We ran r2SCAN+rVV10//rev-vdW-DF2 on the reaction Ru(cyclo[CCH2CH2CHCHCH2CH2CH])* → Ru* + cyclo[CCH2CH2CHCHCH2CH2CH]* on Ru(0001) (remark: the same calculation in rev-vdW-DF2 missed its lab check; only an estimate, as no saddle converged) and found that its ETS − EIS, with the adsorbed reactant as initial state is 1.01 eV.